Computed values

With SevenNet-0 (machine-learned potential), we obtain for CoFe8Pt3 (P2/m) a formation energy of -0.12 eV per atom.